{"formula": "antiperovskite Sc3TlC", "xc": "DFT-r2SCAN", "volume per atom [Å^3/atom]": 18.7}
{"formula": "L12 Pd3Au", "sg": "Pm-3m", "xc": "anisotropic Eliashberg theory in PBEsol", "T_c (aniso. Eliashberg) [K]": 0.0}